{"formula": "Hf5P5O2", "sg": "C2/m, #12", "xc": "DFT-PBEsol", "mean distance from the P site to its first shell of neighbours [Å]": 2.596}
{"formula": "SnGe3HfSiP8", "sg": "Pm", "xc": "DFT-PBE", "mean distance from the P site to its first shell of neighbours [Å]": 2.412}
{"formula": "Al3B5P8", "sg": "Pm, #6", "xc": "PBE+D3(BJ)", "mean distance from the P site to its first shell of neighbours [Å]": 1.950}
{"formula": "Al2GaBP4", "sg": "Cm, #8", "xc": "DFT-PBEsol", "remark": "doubtful: the result may have an error that comes from the set-up or the analysis", "mean distance from the P site to its first shell of neighbours [Å]": 2.231}
{"formula": "YGa2AlP4 (yttrium gallium aluminum phosphide)", "sg": "Pm, #6", "xc": "DFT (LDA)", "mean distance from the P site to its first shell of neighbours [Å]": 2.421}